Relaxed structures from a DFT study of SiHCl2 adsorbed on Si-terminated IrSi(011) (axes b < a < c) precovered with 2.5 CH2CHCH2 per nm²

They can include metastable forms and reference structures, such as a clean host or a free molecule. Learned potentials proposed many of the starting structures, and made any amorphous part.

A slab (C12Cl2H21Ir48Si49), relaxed in rev-vdW-DF2 with the first 48 atoms held:
132
Lattice="13.176 0 0 -5.5698 11.9409 0 0 0 22.5" pbc="T T F"
Si 6.923 2.416 6
Si -0.296 2.818 6
Si 2.237 5.401 6
Si 8.194 5.803 6
Si -2.449 8.386 6
Si 3.507 8.788 6
Si 6.04 11.371 6
Si -1.179 11.774 6
Ir 0.398 0.6 6.788
Ir 4.62 2.107 6.788
Ir 8.888 3.585 6.788
Ir -0.066 5.092 6.788
Ir 4.201 6.571 6.788
Ir 8.423 8.078 6.788
Ir -0.485 9.556 6.788
Ir 3.737 11.063 6.788
Ir 6.696 0.194 7.05
Ir 10.963 1.672 7.05
Ir 2.009 3.179 7.05
Ir 6.277 4.657 7.05
Ir -2.677 6.164 7.05
Ir 1.59 7.643 7.05
Ir 5.812 9.15 7.05
Ir -3.096 10.628 7.05
Si 2.703 0.961 7.837
Si 8.66 1.364 7.837
Si 11.193 3.947 7.837
Si 3.973 4.349 7.837
Si 6.506 6.932 7.837
Si -0.713 7.334 7.837
Si 1.82 9.917 7.837
Si 7.777 10.319 7.837
Si 12.434 0.724 8.916
Si 5.215 1.126 8.916
Si 7.747 3.709 8.916
Si 0.528 4.111 8.916
Si 3.061 6.694 8.916
Si 9.018 7.096 8.916
Si -1.625 9.68 8.916
Si 4.331 10.082 8.916
Ir 10.131 0.415 9.704
Ir 1.222 1.894 9.704
Ir 5.444 3.401 9.704
Ir 9.712 4.879 9.704
Ir 0.758 6.386 9.704
Ir 5.025 7.864 9.704
Ir -3.929 9.371 9.704
Ir 0.339 10.849 9.704
Ir 7.515 1.481 9.906
Ir 11.796 2.947 9.95
Ir 2.82 4.478 9.926
Ir 7.125 5.945 9.87
Ir -1.861 7.463 9.916
Ir 2.435 8.924 9.88
Ir 6.638 10.459 9.938
Ir -2.275 11.907 9.902
Si 4.846 5.627 10.643
Si 3.475 2.276 10.685
Si 9.516 2.632 10.661
Si -1.185 5.251 10.708
Si 7.281 8.252 10.708
Si 0.164 8.598 10.666
Si 2.64 11.205 10.697
Si -4.582 11.606 10.8
Si 0.133 2.021 11.9
Si 6.098 2.419 11.851
Si 8.614 5.001 11.879
Si 1.362 5.378 11.898
Si 3.94 8.002 11.911
Si -3.344 8.404 11.872
Si -0.814 10.946 11.868
Si 5.215 11.371 11.879
Ir 6.275 4.73 12.428
Ir 6.743 0.181 12.482
Ir 1.574 7.708 12.472
Ir -3.128 10.71 12.546
Ir 4.168 1.243 12.614
Ir 8.362 2.749 12.644
Ir 2.141 3.188 12.64
Ir 3.646 5.736 12.606
Ir -2.59 6.204 12.552
Ir 7.923 7.182 12.641
Ir -1.061 8.71 12.626
Ir 5.927 9.175 12.646
Ir -0.571 4.206 12.688
Ir 3.245 10.194 12.7
Ir 10.938 1.69 12.758
Ir 7.512 11.805 13.043
Si 4.463 3.545 13.51
Si -0.295 6.51 13.544
Si 5.644 6.819 13.53
Si 0.939 9.826 13.525
Si 8.943 0.492 13.598
Si 1.996 0.93 13.633
Si 10.281 3.96 13.574
Si 8.218 9.453 13.615
C 6.605 0.189 14.711
H 7.358 11.606 14.728
Si 11.78 1.009 14.781
C -2.557 6.232 14.79
H 5.771 0.876 14.918
C 2.407 3.071 14.939
C 6.052 8.928 14.903
H -3.201 7.089 15.024
C 7.938 0.736 15.21
C 10.009 4.897 15.211
C 5.426 7.584 15.248
H 5.444 9.779 15.212
C 0.718 10.704 15.187
H 1.544 3.664 15.255
C 3.756 3.695 15.263
H 8.915 4.987 15.325
C -1.113 6.484 15.262
C 7.52 9.073 15.342
C 2.317 1.602 15.358
H 7.88 1.824 15.404
H 4.343 7.675 15.436
H 3.679 4.771 15.492
H -0.325 10.606 15.527
H 3.288 1.223 15.718
H -1.013 7.455 15.774
H 7.913 8.137 15.768
H -0.734 5.689 15.923
Cl -0.655 2.579 15.966
H 1.388 10.356 15.99
H 8.295 0.239 16.122
H 1.563 1.409 16.131
H 4.29 3.184 16.08
H 10.436 4.465 16.127
H 5.904 7.065 16.093
H 7.652 9.881 16.081
Cl 5.276 11.919 16.373

A slab (C12Cl2H21Ir48Si49), relaxed in rev-vdW-DF2 with the first 48 atoms held:
132
Lattice="13.176 0 0 -5.5698 11.9409 0 0 0 22.5" pbc="T T F"
Si 6.923 2.416 6
Si -0.296 2.818 6
Si 2.237 5.401 6
Si 8.194 5.803 6
Si -2.449 8.386 6
Si 3.507 8.788 6
Si 6.04 11.371 6
Si -1.179 11.774 6
Ir 0.398 0.6 6.788
Ir 4.62 2.107 6.788
Ir 8.888 3.585 6.788
Ir -0.066 5.092 6.788
Ir 4.201 6.571 6.788
Ir 8.423 8.078 6.788
Ir -0.485 9.556 6.788
Ir 3.737 11.063 6.788
Ir 6.696 0.194 7.05
Ir 10.963 1.672 7.05
Ir 2.009 3.179 7.05
Ir 6.277 4.657 7.05
Ir -2.677 6.164 7.05
Ir 1.59 7.643 7.05
Ir 5.812 9.15 7.05
Ir -3.096 10.628 7.05
Si 2.703 0.961 7.837
Si 8.66 1.364 7.837
Si 11.193 3.947 7.837
Si 3.973 4.349 7.837
Si 6.506 6.932 7.837
Si -0.713 7.334 7.837
Si 1.82 9.917 7.837
Si 7.777 10.319 7.837
Si 12.434 0.724 8.916
Si 5.215 1.126 8.916
Si 7.747 3.709 8.916
Si 0.528 4.111 8.916
Si 3.061 6.694 8.916
Si 9.018 7.096 8.916
Si -1.625 9.68 8.916
Si 4.331 10.082 8.916
Ir 10.131 0.415 9.704
Ir 1.222 1.894 9.704
Ir 5.444 3.401 9.704
Ir 9.712 4.879 9.704
Ir 0.758 6.386 9.704
Ir 5.025 7.864 9.704
Ir -3.929 9.371 9.704
Ir 0.339 10.849 9.704
Ir 7.512 1.512 9.875
Ir -1.384 2.967 9.9
Ir 2.822 4.465 9.936
Ir 7.116 5.941 9.872
Ir -1.849 7.454 9.935
Ir 2.456 8.965 9.949
Ir 6.623 10.454 9.928
Ir -2.263 11.914 9.876
Si 3.528 2.252 10.683
Si 9.51 2.628 10.722
Si 4.828 5.62 10.686
Si 7.286 8.243 10.691
Si 0.154 8.605 10.679
Si 2.615 11.256 10.688
Si -4.548 11.594 10.665
Si -1.153 5.216 10.787
Si 0.03 2.083 11.84
Si 6.039 2.433 11.895
Si 8.606 4.996 11.881
Si 1.35 5.404 11.867
Si 3.905 7.948 11.915
Si -3.326 8.379 11.862
Si -0.805 11.004 11.893
Si 5.12 11.385 11.925
Ir 6.796 0.205 12.43
Ir 6.264 4.756 12.447
Ir 10.912 1.776 12.54
Ir 1.531 7.703 12.486
Ir -3.133 10.701 12.47
Ir 2.077 3.201 12.642
Ir -2.588 6.187 12.573
Ir 7.928 7.189 12.637
Ir -1.066 8.755 12.648
Ir 5.902 9.163 12.6
Ir 7.415 11.739 12.65
Ir 4.116 1.251 12.701
Ir 8.299 2.774 12.717
Ir 3.631 5.716 12.687
Ir 3.181 10.097 12.709
Ir -0.552 4.255 12.991
Si 1.808 0.883 13.339
Si 8.951 0.577 13.53
Si 5.645 6.847 13.546
Si 8.194 9.487 13.507
Si 0.874 9.923 13.533
Si 4.437 3.53 13.605
Si 10.243 3.942 13.626
Si -0.327 6.631 13.639
Si 1.076 3.584 14.672
H -0.648 3.8 14.671
C -2.655 6.274 14.8
C 6.074 9.049 14.85
C 2.974 10.409 14.948
H 9.782 7.064 14.984
H 3.63 9.575 15.22
H 5.408 9.862 15.15
C 10.004 4.902 15.255
C -1.265 6.698 15.303
C 5.563 7.665 15.258
C 7.517 9.373 15.267
C 1.523 10.128 15.311
C 3.512 11.782 15.281
H 6.048 1.569 15.452
C 4.753 3.349 15.496
H 8.922 4.946 15.451
H 4.509 7.686 15.583
H 4.577 11.765 15.566
H -1.283 7.73 15.693
C 6.019 2.618 15.773
H 7.586 10.337 15.796
Cl 0.971 1.853 15.94
H 3.888 2.797 15.903
H 4.762 4.356 15.945
H 7.976 8.588 15.888
H 1.42 9.18 15.863
H 1.041 10.943 15.871
Cl 1.733 5.027 16.029
H 8.509 0.372 16.057
H 10.513 4.498 16.145
H -0.862 6.034 16.082
H 6.16 7.187 16.052
C 7.106 3.159 16.337
H 8.017 2.584 16.51
H 7.114 4.204 16.66

A slab (C12H20Ir48Si48), relaxed in rev-vdW-DF2 with the first 48 atoms held:
128
Lattice="13.176 0 0 -5.5698 11.9409 0 0 0 22.5" pbc="T T F"
Si 6.923 2.416 6
Si -0.296 2.818 6
Si 2.237 5.401 6
Si 8.194 5.803 6
Si -2.449 8.386 6
Si 3.507 8.788 6
Si 6.04 11.371 6
Si -1.179 11.774 6
Ir 0.398 0.6 6.788
Ir 4.62 2.107 6.788
Ir 8.888 3.585 6.788
Ir -0.066 5.092 6.788
Ir 4.201 6.571 6.788
Ir 8.423 8.078 6.788
Ir -0.485 9.556 6.788
Ir 3.737 11.063 6.788
Ir 6.696 0.194 7.05
Ir 10.963 1.672 7.05
Ir 2.009 3.179 7.05
Ir 6.277 4.657 7.05
Ir -2.677 6.164 7.05
Ir 1.59 7.643 7.05
Ir 5.812 9.15 7.05
Ir -3.096 10.628 7.05
Si 2.703 0.961 7.837
Si 8.66 1.364 7.837
Si 11.193 3.947 7.837
Si 3.973 4.349 7.837
Si 6.506 6.932 7.837
Si -0.713 7.334 7.837
Si 1.82 9.917 7.837
Si 7.777 10.319 7.837
Si 12.434 0.724 8.916
Si 5.215 1.126 8.916
Si 7.747 3.709 8.916
Si 0.528 4.111 8.916
Si 3.061 6.694 8.916
Si 9.018 7.096 8.916
Si -1.625 9.68 8.916
Si 4.331 10.082 8.916
Ir 10.131 0.415 9.704
Ir 1.222 1.894 9.704
Ir 5.444 3.401 9.704
Ir 9.712 4.879 9.704
Ir 0.758 6.386 9.704
Ir 5.025 7.864 9.704
Ir -3.929 9.371 9.704
Ir 0.339 10.849 9.704
Ir 7.513 1.494 9.922
Ir -1.371 2.955 9.885
Ir 2.827 4.479 9.922
Ir 7.119 5.941 9.885
Ir -1.86 7.464 9.922
Ir 2.432 8.926 9.884
Ir 6.63 10.449 9.922
Ir -2.254 11.911 9.885
Si 3.493 2.265 10.699
Si 9.534 2.63 10.68
Si -1.193 5.25 10.699
Si 4.848 5.615 10.68
Si 7.297 8.236 10.699
Si 0.161 8.601 10.68
Si 2.61 11.221 10.699
Si -4.526 11.586 10.679
Si 0.1 2.011 11.905
Si 6.041 2.415 11.886
Si 8.59 4.996 11.905
Si 1.355 5.401 11.886
Si 3.903 7.981 11.905
Si -3.332 8.385 11.886
Si -0.784 10.966 11.905
Si 5.158 11.37 11.885
Ir 10.933 1.744 12.501
Ir 6.247 4.729 12.501
Ir 1.561 7.715 12.501
Ir -3.127 10.7 12.5
Ir 6.767 0.207 12.567
Ir 8.317 2.744 12.643
Ir 2.081 3.192 12.567
Ir 3.63 5.729 12.643
Ir -2.605 6.177 12.567
Ir -1.057 8.715 12.643
Ir 5.884 9.162 12.566
Ir 7.433 11.7 12.642
Ir 4.111 1.228 12.67
Ir -0.575 4.214 12.67
Ir 7.914 7.199 12.67
Ir 3.227 10.184 12.67
Si 9.063 0.53 13.549
Si 4.377 3.516 13.549
Si -0.309 6.501 13.549
Si 8.179 9.486 13.549
Si 1.819 0.89 13.555
Si 10.309 3.875 13.555
Si 5.622 6.861 13.555
Si 0.936 9.846 13.556
C 6.816 0.168 14.81
C 2.13 3.152 14.81
C -2.557 6.138 14.81
C 5.931 9.124 14.809
H 6.107 0.965 15.072
H 1.422 3.95 15.072
H 9.91 6.934 15.072
H 5.22 9.919 15.07
C 1.631 1.768 15.232
C 10.121 4.752 15.232
C 5.437 7.738 15.233
C 0.748 10.723 15.233
C 8.244 0.516 15.267
C 3.558 3.499 15.267
C -1.129 6.486 15.267
C 7.358 9.476 15.267
H 0.557 1.787 15.483
H 9.048 4.771 15.484
H 4.365 7.755 15.489
H -0.325 10.742 15.486
H 8.293 1.515 15.73
H 3.608 4.497 15.733
H -1.08 7.485 15.729
H 7.405 10.478 15.724
H 3.976 2.759 15.969
H -0.711 5.748 15.971
H 7.776 8.743 15.975
H 3.092 11.718 15.97
H 2.186 1.33 16.076
H 10.678 4.314 16.076
H 5.998 7.3 16.074
H 1.306 10.286 16.076
